Within r²SCAN on r²SCAN+rVV10 geometries, Gd dopant on the Zr site at the 180° (010) domain wall in orthorhombic Pca2_1 ZrO2 (tetragonal mode in phase across the wall, in-register polar layers, -1 charge state, defect position (0, 0, 0) in nonpolar parent cell units, one defect every 54 Å² of wall, non-crossing wall motion (O within its cation tetrahedron)) (remark: not checked against measurements) is found to have a barrier for the same area of wall without the defect of 0.056 eV.

Within r2SCAN, an O atom (bonded to 2 In and 1 Ga; to 3 In and 1 Ga without the defect; 2.61 Å from the defect) at an O vacancy holding one H (charge -1; as H on metal; the missing O was bonded to 3 In and 1 Ga; nearest metals Ga at 1.6 Å, In at 2.2 Å, In at 2.4 Å, In at 2.5 Å and Ga at 3.4 Å) in a-In–Ga–Zn–O with cation ratio In:Ga:Zn = 2:1:2 (remark: not checked against measurements; a learned potential made the glass; it may ionize in a larger cell; metals trap two of the electrons, and in HSE06 such forms are almost never as stable as charge +1; includes a lasting rearrangement of the glass; without the cell's charged background, about 0.2 eV higher per unit of positive charge; with the core hole its sign may differ) is found to have an initial-state O 1s binding-energy shift (relative to its element's mean in the defect-free film) of -0.11 eV and an initial-state O 1s binding-energy shift (relative to the same atom without the defect) of -0.42 eV.

Within DD-RSH-CAM, the point defect Ga(C) in beta-silicon carbide is found to have a distance from the Ga atom to its nearest neighbour, Si (charge 0) of 2.16 Å, a displacement of the Ga atom from the lattice site (charge 0) of 0.07 Å, a distance from the Ga atom to its nearest neighbour, Si (charge -1) of 2.16 Å and a displacement of the Ga atom from the lattice site (charge -1) of 0.00 Å.

Within ωB97M-V//ωB97X-D3(BJ), the CF2Cl + CF2Cl dissociation channel of the isolated CF2ClCF2Cl molecule (parent molecule: 1,2-dichlorotetrafluoroethane) (remark: not checked against measurements) is found to have a bond dissociation energy at 0 K of 3.84 eV.

a hole-induced peroxide defect (self-trapped holes, net charge +2) in amorphous In-Ga-Zn oxide of atomic ratio In:Ga:Zn = 3:1:2 (within a few Å of an O atom contributing to the VBM, initially fourfold coordinated by Ga (1.97 Å) and Zn (1.97, 2.01, 2.03 Å)) was studied in HSE06 (remark: a learned potential made the glass; not checked against measurements, and a related check on crystals missed; one site in one model), where its transition level below conduction band (+2/0) equals 1.35 eV and its transition level above valence band (+2/0) equals 0.86 eV.

Within transition-state theory on HSE06-D3(BJ)//r²SCAN+rVV10, the reaction Si2H6(g) → Si2H5* + H* (dissociative adsorption) at the two atoms of the upper terrace's last dimer (bare Si and bare Si) on clean Si(001)-2x1, rebonded SB-stepped (surface cell area 4.73 nm²) (remark: r2SCAN+rVV10 missed its lab check on barriers; the steps were kept buckled, though a level form with spins is lower in some methods) is found to have a log10 of the rate of crossing the barrier in s⁻¹ (from the gas at 1 Torr, per free site, 400 °C) of 4.6, a log10 of the rate of crossing the barrier in s⁻¹ (from the gas at 1 Torr, per free site, 600 °C) of 4.0, a log10 of the rate of crossing the barrier in s⁻¹ (from the gas at 1 Torr, per free site, 800 °C) of 3.6, a log10 of the rate of crossing the barrier in s⁻¹ (from the gas at 1 Torr, per free site, 1000 °C) of 3.4, a log10 of the rate constant of crossing the barrier in s⁻¹ (from the adsorbed state, 400 °C) of 9.2 and a log10 of the rate constant of crossing the barrier in s⁻¹ (from the adsorbed state, 600 °C) of 9.8.

an unsupported 6-cation-layer HfO2 (010) slab cleaved from the antipolar Pbca phase (Miller indices referred to a 10.0 × 5.2 × 5.0 Å cell, 5 H2O adsorbed per 50 Å² surface cell on each side) was studied in PBEsol on r²SCAN+rVV10 geometries (remark: not checked against measurements; some molecules are loosely bound and turn easily; sensitive to the arrangement of H), where its magnitude of the difference between its faces' vacuum levels equals 0.00 eV.

Within r²SCAN + Boltzmann transport with a constant mean free path, Ba3Ge2N2 (#11) (structure optimized with r2SCAN, axes chosen so that c > a > b) (remark: this method missed its lab check; without dispersion, so weakly bound layers or chains may lie too far apart; a component's sign depends on the scattering that is assumed; so anisotropic that a polycrystal's value can lie far from the mean; numerically unsure, as it hardly conducts in one direction) is found to have an ordinary weak-field Hall coefficient at 295 K (negative if electron-like) (averaged over directions) of -6.31 ×10⁻¹⁰ m³/C.

Within HSE06, Cu3Al (#59) (cell chosen so that a < b) (remark: not checked against measurements) is found to have a Fermi surface area summed over both spins of 40.0 Å⁻², a mean Fermi velocity of 12.8 ×10⁵ m/s and a density of states at the Fermi level of 0.255 states/(eV atom).

the gas-phase reaction MoO2Br2 + SiH(NH2)3 → MoH(O)2Br + SiBr(NH2)3 (second reactant: a molecular model of a hydride on nitride; surface modeled: silicon nitride) was studied in ωB97M-V//ωB97X-D3(BJ) (ωB97X-V for some structures) (remark: not checked against measurements; another of the model's groups binds in the highest saddle, which may lie too low), where its activation enthalpy at 298 K (from separated reactants, singlet path) equals 19.9 kJ/mol.

Within r²SCAN with semicore states, an O atom (bonded to 1 In, 1 Ga and 1 Zn at 1.96 to 2.04 Å) in a-In–Ga–Zn–O with cation ratio In:Ga:Zn = 5:1:3 (pristine, quenched model 3) (remark: such values missed their lab check; a learned potential made the glass) is found to have a quadrupole coupling C_Q of ¹⁷O of 4.84 MHz.

Within LDA on r²SCAN geometries, shear displacement by [001] across the (010) plane in germania (#136) (interplanar spacing 0.49 Å at the slip plane) (remark: not checked against measurements; the crystal came apart on this path, so it's no barrier to slip) is found to have a unstable stacking fault energy (also relaxed sideways) of 2549 mJ/m².

Within LDA, rs-AlN with 50 cation% Sc (fully relaxed, single Al24Sc24N48 SQS) (remark: the same calculation in r2SCAN+rVV10 missed its lab check) is found to have an energy relative to the wurtzite phase of -178.4 meV per formula unit.

Within HISS, O2 as a molecular interstitial in an amorphous oxide with cation composition Ga:Zn = 1:1 (void-adjacent site where it sits as triplet O2 in charge state 0, neither O bonded to a metal, EF at the CBM, relative to O2 gas) (remark: a learned potential made the glass; not checked against measurements, and a related check on crystals missed; without dispersion; one site in one model; includes a lasting rearrangement of the glass) is found to have a formation energy (charge -2) of -1.92 eV.

Bi9I2 (#11) (structure optimized with r2SCAN, axes chosen so that c > a > b) was studied in HSE06 (remark: without dispersion, so weakly bound layers or chains may lie too far apart), where its product ρλ of resistivity and mean free path (constant mean free path, from the conductivity's mean over directions) equals 63.7 ×10⁻¹⁶ Ω m².

The etch step (*O)Si(OH)3 + H2O(g) → *OH + Si(OH)4(g) (H2O breaking the last Si-O back bond; once the site has reacted with 2 H2O) on a-SiO2 surface with OH coverage of 4.1 nm⁻² (Si site, reactant r(Si-O) = 1.62, 1.63, 1.63, 1.63 Å, rupture of the 1.63 Å bond, A_cell = 1.45 nm²) was studied in HSE06-D3(BJ)//r²SCAN+rVV10 (remark: one patch of a glass that a learned potential made; one site of one small amorphous model; the surface is metastable, as it has a lower form), where its lowest unoccupied level of the slab (after the step, with any gaseous product gone, relative to vacuum) equals -1.57 eV.

Within r²SCAN-D4//ωB97X-D3(BJ), the reaction CBrI(g) + e⁻ → CI⁺(g) + Br(g) + 2e⁻ is found to have a thermochemical threshold energy at 0 K of 11.52 eV.

An ordered monolayer of the thiol C11H24OS (R-SH → RS* + H*, R = 11-hydroxyundecyl, H* on a surface anion) on clean TiO2 anatase (101) (molecular coverage 2.58 nm⁻², 1 per periodic cell) was studied in optB88-vdW on rev-vdW-DF2 geometries (remark: this kind of calculation missed its lab check; such changes were mostly too negative; protons moved, so the layer isn't quite the equation's product), where its change in work function on coating (the step in the vacuum level, with no band bending) equals -1.66 eV.

Within PBE0-D3(BJ)//ωB97X-D3(BJ), the gas-phase ion-pair formation e⁻ + InEtCl2 → InEtCl⁺ + Cl⁻ + e⁻ (remark: not checked against measurements) is found to have a thermochemical threshold energy at 0 K of 7.14 eV.

Within optB88-vdW//rev-vdW-DF2, the reaction 1/2 [CoCl2]2(g) + 6 SiH3Cl(g) → CoSi2(s) + 4 SiCl2(g) + 9 H2(g) (remark: this method missed its lab check, putting depositions too far uphill) is found to have an electronic reaction energy of 1.71 eV, a reaction free energy with each gas at 1 bar (200 °C) of -2.27 eV, a reaction free energy with each gas at 1 bar (300 °C) of -3.00 eV and a reaction free energy with each gas at 1 bar (400 °C) of -3.74 eV.

Within r²SCAN-D4//ωB97X-D3(BJ), the Hf(O)H + H⁺ + 2e⁻ channel in the electron ionization of gas-phase Hf(O)H2 (remark: not checked against measurements) is found to have a thermochemical threshold energy at 0 K of 16.51 eV.

Within r²SCAN-D4//ωB97X-D3(BJ), the gas-phase dissociative ionization e⁻ + AlH(NMe2)2 → Al(NMe2)2 + H⁺ + 2 e⁻ (remark: not checked against measurements) is found to have a thermochemical threshold energy at 0 K of 17.12 eV.

the gas-phase protolysis MoOF4 + HCOOH → MoO(HCOO)F3 + HF was studied in PW6B95-D3(BJ)//ωB97X-D3(BJ) (remark: the same calculation in ωB97M-V missed its lab check on transition metals' reaction enthalpies), where its reaction enthalpy at 298 K equals 19.1 kJ/mol.

the gas-phase reaction NbPhCl4 → NbCl4 + Ph was studied in a collision-limit estimate on PBE0-D3(BJ) (remark: not checked against measurements), where its log10 of an upper bound on the high-pressure rate constant in s⁻¹ (200 °C) equals -2.8, its log10 of an upper bound on the high-pressure rate constant in s⁻¹ (300 °C) equals 1.1 and its log10 of an upper bound on the high-pressure rate constant in s⁻¹ (400 °C) equals 3.8.